First-principles data

Crystal, Space group, Theory, Result
ScCrN2, "C2/c, no. 15", r2SCAN+rVV10, transport spin polarization for the optimal current direction 0.0 %; maximum altermagnetic spin splitting 0.00 eV; mean altermagnetic spin-splitting energy ⟨ΔE⟩ 0.000 eV; energy gain of the most stable altermagnetic configuration over the lowest non-altermagnetic one -8.0 meV per magnetic atom
tin(II) telluride, "Pnma, no. 62", rev-vdW-DF2, net magnetization 0.00 μB/atom
LaRh2Ir3, "P6/mmm, no. 191", r2SCAN, calculated band gap 0.00 eV
LaCo2Sb2, "P4/nmm, no. 129", PBE, ΔE_f -0.52 eV per atom